Calculated properties

According to r²SCAN+rVV10, the etch reaction HfF4(s) + 4 HNMe2(g) → Hf(NMe2)4(g) + 4 HF(g) of periodic bulk crystal of HfF4 in C2/c has an overall reaction energy per atom removed of 7.50 eV.
According to PBEsol (partly with r²SCAN force constants) + T-matrix and Boltzmann transport, V on Sn's site in rutile SnO2 in P42/mnm (charge +1, no free-carrier scattering, 1e20 defects/cm³, averaged over directions) (remark: the same calculation in r2SCAN missed its lab check on dopants that give free carriers; the defect's scattering is probably a little low; the change in the bonds probably reaches beyond the atoms calculated) has a reduction of the lattice thermal conductivity at 300 K of 23 % and an added thermal resistivity at 300 K of 7.8 m K/kW.
At the HSE06 on r²SCAN geometries level, an O atom (neighbours Ga at 1.87 Å (which has 4 O), Ga at 1.89 Å (4 O), Ga at 2.14 Å (5 O); 2.82 Å from the defect) at an O vacancy (charge +1; the missing O was bonded to 3 Ga; nearest metals Ga at 1.7 Å, Ga at 2.0 Å, Ga at 2.3 Å, Ga at 3.1 Å and Ga at 3.6 Å) in non-crystalline Ga2O3 (remark: a learned potential made the glass; this form is never the stable one in HSE06) shows a net s spin on the atom (in its PAW sphere) of 0.008 electrons and a net p spin on the atom (in its PAW sphere) of 0.051 electrons.
According to RPBE//rev-vdW-DF2, the NiSi(010) surface step CH2CCHC(ad) → CHCCHC(ad) + H(ad) (Ni/Si-terminated, cell edges b < a < c) (remark: not checked against measurements; the surface itself rearranges) has a reaction energy (each species adsorbed separately) of 0.66 eV.
According to r2SCAN meta-GGA, an O atom (bonded to 2 In and 1 Ga; 2.32 Å from the defect) at an O vacancy (charge +2; the missing O was bonded to 1 In, 2 Ga and 1 Zn; nearest metals Zn at 2.0 Å, In at 2.1 Å, Ga at 2.2 Å, Ga at 2.3 Å and In at 3.7 Å) in amorphous 3:1:2 indium-gallium-zinc oxide (remark: such values missed their lab check; a learned potential made the glass; includes a lasting rearrangement of the glass) has a quadrupole coupling C_Q of ¹⁷O of -4.22 MHz and a field-gradient asymmetry η of 0.61.
At the transition-state theory on optB88-vdW//r²SCAN+rVV10 level, the reaction O-H* + MoO2Cl2 → O-MoO2Cl* + HCl at a full inhibitor layer of trichloro(propyl)silane (bound by Si(nPr)Cl3 + H* → SiC3H7Cl2* + HCl; 2.7 per nm²), less one molecule per cell, on amorphous Al2O3 with 7.2 OH per nm² (1.11 nm² cell, gas at 10 Pa) (remark: not checked against measurements; a higher saddle may lie on the way; one patch of a glass that a learned potential made; the slab has a lower form; with estimated vibrations) shows a Arrhenius activation energy of the reaction from the adsorbed state (400 °C) of 0.73 eV, a log10 of the rate constant of the reaction from the adsorbed state in s⁻¹ (400 °C) of 7.8, a log10 of the reverse rate constant in s⁻¹ (400 °C) of 8.6 and a log10 of the reaction probability per collision (400 °C) of -2.2.
According to r²SCAN on r²SCAN+rVV10 geometries, a C atom (in C9H9O3Ru; bonded to 2 H and C, and to Ru of the surface) of the adsorbed product of the step Ru(dmbd)(CO)3 → C9H9O3Ru* + H* (Ru(dmbd)(CO)3 dissociates at a C-H bond of one of the diene's methyls; dmbd = 2,3-dimethylbutadiene) on clean (0001) surface of ruthenium (adsorbed at a surface density of 0.99 × 10¹⁴ per cm²) (remark: the product may have lower forms) has a Bader charge of C (ground state) of -0.13 e, a Bader charge of C (with the core hole, counting its charge) of -1.14 e and an adsorbate's gain of Bader electrons with the core hole (which overstates the charge transfer) of 0.73.
At the ωB97M-V//ωB97X-D3(BJ) level, ScCl2 → ScCl + Cl (gas phase) (remark: not checked against measurements; a ground state's spin is unsure; spin-contaminated) shows a bond dissociation energy at 0 K of 4.97 eV.
According to harmonic transition-state theory on RPBE//rev-vdW-DF2, the surface reaction MoHO2Br* + H* ⟶ MoO2Br* + H2* on the Mo(110) slab has a log10 of the forward rate constant in s⁻¹ (200 °C, per site at unit coverages) of 2.0, a log10 of the forward rate constant in s⁻¹ (300 °C, per site at unit coverages) of 4.1, a log10 of the forward rate constant in s⁻¹ (400 °C, per site at unit coverages) of 5.5 and a log10 of the backward rate constant in s⁻¹ (300 °C, per site at unit coverages) of 9.3.
According to LDA on r²SCAN+rVV10 geometries, a short-circuited Pt(001)/PbTiO3(001)/Pt(001) capacitor with a tetragonal P4mm film (17 cation planes thick, ending in TiO2, fcc Pt strained to fit the film, abrupt single-domain model, with Zr in place of all the outermost cations at its top interface) (remark: not checked against measurements; a band edge is near the Fermi level in r2SCAN+rVV10, so carriers may spill into the film; such voltages were far off in lab checks, mostly with the wrong sign) has a built-in voltage (top electron barrier minus bottom, at zero displacement field) of 0.34 V.
At the r2SCAN meta-GGA level, a substitutional technetium impurity at the hafnium site in monoclinic HfO₂ (μ_tot(q = -3) = 0 μB, μ_tot(q = -4) = 1 μB, q = -3 in a metastable atomic configuration) (remark: one charge is never the lowest (negative U); a lower electronic state was found; the host also self-traps holes; from an extrapolated curve; such barriers missed their lab check, and real ones can be far lower) shows a classical capture barrier from the configuration-coordinate curves (hole capture at charge -4) of 1.83 eV.
According to r²SCAN+rVV10//rev-vdW-DF2, CH3OH_ad → CH3O_ad + H_ad on PtSi (011) (Si-terminated, axes b < a < c) (remark: the same calculation in rev-vdW-DF2 missed its lab check) has an activation barrier from the adsorbed reactant of 0.33 eV and an energy of the transition state relative to the gas-phase reactant of -0.69 eV.
According to PBEsol ΔSCF on r²SCAN+rVV10 geometries, an O atom (bonded to N) of intact adsorbed NO on clean (111) surface of iridium (adsorbed at a surface density of 0.98 × 10¹⁴ per cm²) has a core-level O 1s binding energy (from the Fermi level, calibrated to one measured line) of 530.65 eV.
According to r²SCAN-D4//ωB97X-D3(BJ), the gas-phase dissociative ionization e⁻ + SnMeCl3 → SnMeCl2 + Cl⁺ + 2 e⁻ (remark: not checked against measurements) has a thermochemical threshold energy at 0 K of 16.73 eV.
According to ωB97M-V//ωB97X-D3(BJ), GaO(OH)⁻(g) → GaO⁻(g) + OH(g) (remark: not checked against measurements) has a dissociation energy at 0 K of 2.43 eV.
At the rev-vdW-DF2//r²SCAN+rVV10 level, the reaction HfCp(NMe2)3 → C11H22HfN3* + H* (by C-H scission; HfCp(NMe2)3 = (cyclopentadienyl)tris(dimethylamido)hafnium) at a full inhibitor layer of bis(dimethylamino)dimethylsilane (bound by SiMe2(NMe2)2 → SiC4H12N* + C2H6N*; 1.3 per nm²) on bare W(110) (1.48 nm² cell) (remark: not checked against measurements; the inhibitors move aside, over an unknown barrier) shows a transition-state energy (relative to the separated reactants) of 0.93 eV, an activation barrier (from the adsorbed state) of 1.55 eV, a shift of the transition-state energy by the inhibitor (inhibited less uninhibited surface, each at its best site) of 3.60 eV and a reaction energy (from the separated reactants to the adsorbed products) of 0.07 eV.
At the optB86b-vdW level, a 5-layer stack of H-MoTe2 in AbA BcB AbA BcB AbA stacking (sites lettered from the bottom, anions in capitals) (remark: not checked against measurements) shows a lattice constant (fixed at the lone layer's) of 3.518 Å, an interlayer binding energy (per interface) of 24.93 meV/Å², an electrostatic potential step (vacuum above minus below) of 0.0 mV and an out-of-plane 2D polarization (positive upward) of 0.000 pC/m.
According to DFT (PBEsol), C in Fd-3m (in tension along [210], other stresses relaxed) (remark: past the first instability in r2SCAN) has a true tensile stress (at 20% tensile strain) of 126.7 GPa, a true tensile stress (at 22.5% tensile strain) of 129.7 GPa, a true tensile stress (at 25% tensile strain) of 130.1 GPa, a true tensile stress (at 27.5% tensile strain) of 128.0 GPa and a true tensile stress (at 30% tensile strain) of 123.6 GPa.
According to B2GP-PLYP-D3(BJ)//ωB97X-D3(BJ), the process CdI(g) + e⁻ → Cd(g) + I⁺(g) + 2e⁻ (remark: not checked against measurements) has a thermochemical threshold energy at 0 K of 11.25 eV.
At the DD-RSH-CAM level, interstitial Pt in zinc-blende GaAs in F-43m (remark: a lower state may be missing; spin-orbit coupling matters here, and is left out; less sure for a partly filled d or f shell; this method missed its lab check) shows a transition level above valence band (+1/0) of 0.16 eV and a transition level below conduction band (+1/0) of 1.41 eV.
According to r²SCAN + T-matrix and Boltzmann transport, Ir on Si's site in diamond cubic Si in Fd-3m (neutral, 1 unpaired electron, 1e20 defects/cm³, 300 K, relaxation-time approximation) (remark: this method missed its lab check; leaves out scattering by the defect's spin or reorientation; rough, as its electronic state depends on the k-points) has a phonon frequency (below which 50% of the heat is carried) of 3.9 THz and a phonon mean free path (below which 50% of the heat is carried) of 63 nm.
According to LAK on r²SCAN geometries, an In atom (bonded to 6 O at 2.08 to 2.29 Å) in amorphous 2:3:1 indium-gallium-zinc oxide (defect-free quenched configuration #1) (remark: such values missed their lab check, which had only other elements; a learned potential made the glass) has a quadrupole coupling C_Q of ¹¹⁵In of -237 MHz.
According to DD-RSH-CAM, Al-site Ir (Ir_Al) in CuAu-ordered GaAlAs2 in P-4m2 (alloy with an ordered atomic arrangement) (remark: spin-orbit coupling matters here, and is left out; less sure for a partly filled d or f shell; a charge may not be stable) has a transition level above valence band (-1/-2) of 1.93 eV and a transition level below conduction band (-1/-2) of 0.11 eV.
According to ωB97M-V/SMD//B3LYP-D4 with 12 explicit outer waters and a learned potential's vibrations, the aqueous conversion of [RuO2F(OH)2]⁻ (trigonal bipyramidal, singlet) to [RuO2F(OH)2]⁻ (trigonal bipyramidal, triplet) (remark: not checked against measurements; unsure by about 10 kJ/mol; a closed shell was kept, though an open one is lower) has a standard Gibbs energy change at 25 °C of 3.0 kJ/mol.
At the optB88-vdW//rev-vdW-DF2 level, breakdown of CCHCHCHCCC already adsorbed on Al/Co-terminated CoAl(110) into CCHCHCHC* and C2* (remark: the same calculation in rev-vdW-DF2 missed its lab check) shows an activation barrier from the adsorbed reactant of 0.34 eV.
According to DFT-LDA, Be/Zr co-substituted wurtzite AlN with cation-site fractions of 4.17% Be and 4.17% Zr (cell and ions relaxed to zero stress, single Al44Be2Zr2N48 SQS cell) (remark: the same calculation in r2SCAN+rVV10 missed its lab check) has an electromechanical coupling kt² of 9.6 %.
According to HSE06 + Boltzmann transport with a constant mean free path, CaNi2Si in P6_3/mmc (after r2SCAN structural relaxation) (remark: the same calculation in r2SCAN missed its lab check; so anisotropic that a polycrystal's value can lie far from the mean) has an ordinary weak-field Hall coefficient at 295 K (negative if electron-like) (field along a) of -2.84 ×10⁻¹⁰ m³/C, an ordinary weak-field Hall coefficient at 295 K (negative if electron-like) (field along c) of 1.55 ×10⁻¹⁰ m³/C and an ordinary weak-field Hall coefficient at 295 K (negative if electron-like) (averaged over directions) of -1.38 ×10⁻¹⁰ m³/C.
According to PBEsol ΔSCF on r²SCAN+rVV10 geometries, an O atom (in Cl2HMoO2; bonded to Mo, and to Si and Ge of the surface) of reacted MoO2Cl2 (split into Cl2MoO (on Ge and H) and O (on Ge and Si)) on Si0.5Ge0.5(100), with OH on each dimer's Si and H on its Ge, on alternate sides of the row (coverage 0.82 per nm²) (remark: not checked against measurements; one random arrangement of the alloy; other products may be lower) has a core-level O 1s binding-energy shift (relative to O bonded to Mo in gaseous MoO2Cl2) of -2.67 eV.
According to optB88-vdW//r²SCAN+rVV10, the reaction AcOH → OAc* + H* (by O-H scission, opening one of the surface's Si-N bonds; AcOH = acetic acid) on amorphous Si3N4 with surface densities of 4.3 NH2 and 4.3 NH per nm² (1.16 nm² periodic slab model) (remark: r2SCAN+rVV10 missed its lab check on barriers; its edge-sharing tetrahedra may be unusually reactive; one patch of a glass that a learned potential made; the slab has a lower form) has an activation barrier (from the adsorbed state) of 0.49 eV and a transition-state energy (relative to the separated reactants) of -0.56 eV.
At the HISS level, a Si dangling bond (backed by three Si, a model of the Pb1 centre) with P in place of the Si near the interface of Si4O5N2 on Si(001) (1.1 Å into the Si from interface 2) (remark: one site in one model; not checked against measurements) shows a passivation reaction energy (negative if exothermic) exchanging atoms with black P and Si (Fermi level at mid-gap of Si) of -1.57 eV.
At the r²SCAN with a full core hole level, an O atom (neighbours Zn at 1.96 Å (which has 4 O), Ga at 2.03 Å (5 O), In at 2.13 Å (5 O), In at 2.29 Å (6 O); 2.71 Å from the defect) at an O vacancy (charge +2; the missing O was bonded to 1 In, 1 Ga and 2 Zn; nearest metals Zn at 2.2 Å, Zn at 2.4 Å, In at 2.4 Å, Ga at 3.0 Å and In at 3.6 Å) in non-crystalline InGaZnO4 (broadening width 1 eV, energies corrected to reproduce the experimental peak in ZnO) (remark: not checked against measurements; a learned potential made the glass; includes a lasting rearrangement of the glass) shows a peak cross-section of the O K-edge absorption (1st of 3 peaks) of 1.14 Mb, a peak cross-section of the O K-edge absorption (2nd of 3 peaks) of 0.54 Mb and a peak cross-section of the O K-edge absorption (3rd of 3 peaks) of 0.60 Mb.
According to a mean-field microkinetic model on optB88-vdW//rev-vdW-DF2 (worse than guessing on published processes), Rh thermal ALD process [RhCl(CO)2]2/O2 on Rh(211) (doses: 10 Pa for 2 s then 100 Pa for 10 s, with 5 s purges) (remark: this model missed its lab check; every site acts as a step edge in the model; the model has no sink for the precursor's carbon, so any that stays limits growth; saturation is unsure, as dense layers rebuild the surface; unlimited, CVD-like growth from an endless supply of gas) has a net Rh growth per cycle (400 °C) of 5800 atoms/nm².